Calculated properties

We ran rVV10 on C3H5N9 in P-1 (at 3 GPa) and found that its electron band mass is 1.79 m0.
We ran rev-vdW-DF2 on POCl3 in Pmn21 and found that its electron band mass is 1.21 m0.
We ran MS-PBEl on chalcopyrite AgGaTe2 (+1.5% biaxial strain in the (001) plane, other dimensions held) and found that its electron band mass is 0.05 m0.
We ran HSE06 on RbAlBiH in R3m and found that its electron band mass is 0.08 m0.
We ran r2SCAN+D3(BJ) on W2MoSe6 in P-6m2 (at 2 GPa) and found that its electron band mass is 0.54 m0.
We ran HISS on Li2GeF6 in P321 and found that its electron band mass is 0.79 m0.
When indium gallium sulfide (InGaS3) in P61 is calculated with PBEsol, the electron band mass is 0.21 m0.
We ran GLLB-SC on wurtzite-stannite Cu2CdGeS4 (+1.6% uniaxial strain along [001]) and found that its electron band mass is 0.17 m0.
When copper lithium iridium hydride (CuLi2IrH6) in P-3m1 is calculated with LDA, the electron band mass is 0.51 m0.
When MgCd2Hg2S5 in R3m is calculated with r2SCAN, the electron band mass is 0.11 m0.
We ran r2SCAN on cesium yttrium thallium sulfide (CsY2TlS4) in P-6m2 and found that its electron band mass is 0.77 m0.
We ran AM05 on RbMg4PAs2 in P4/mmm and found that its electron band mass is 0.36 m0.